{"compound": "rhombohedral PdCrO2", "space_group": "R-3m", "method": "vdW-DF-cx", "modulus of elasticity in shear (isotropic) [GPa]": 63.1, "isotropic Young's modulus [GPa]": 170, "isotropic Poisson ratio ν": 0.344, "elastic stiffness constant C11 [GPa]": 220, "elastic stiffness constant C12 [GPa]": 104, "elastic stiffness constant C13 [GPa]": 154}
{"compound": "pyrite-type NiS2", "space_group": "Pa-3", "method": "rVV10", "modulus of elasticity in shear (isotropic) [GPa]": 48.3, "isotropic Young's modulus [GPa]": 123, "isotropic Poisson ratio ν": 0.276, "elastic stiffness constant C11 [GPa]": 147, "elastic stiffness constant C12 [GPa]": 64.0, "elastic stiffness constant C13 [GPa]": 64.0}